{"compound": "bare ruthenium(0001)", "system": "tetrakis(dimethylamido)hafnium adsorbed on a full inhibitor layer of 1,3-diisopropylimidazol-2-ylidene (bound by IiPr → C9H15N2* + ½ H2; 1.9 per nm²), surface cell area 1.57 nm²", "method": "transition-state theory on rev-vdW-DF2//r2SCAN+rVV10", "remark": "not checked against measurements; with estimated vibrations", "log10 of the rate constant of molecular desorption in s⁻¹ (150 °C)": 12.8}
{"compound": "bare tungsten(110)", "system": "HfCl4 adsorbed on a full inhibitor layer of octylphosphonic acid (bound by OctPO3H2 → PC8H18O3* + ½ H2; 5.4 per nm²), surface cell area 1.48 nm²", "method": "transition-state theory on r2SCAN+rVV10", "remark": "not checked against measurements; with estimated vibrations", "log10 of the rate constant of molecular desorption in s⁻¹ (150 °C)": 12.2}